Task: estimate the TPSS result for WSi2 (space group Fm-3m) (remark: doubtful: it includes the strain energy of another functional's geometry).
Answer: total energy with respect to the MoSi2 structure type 973.4 meV per atom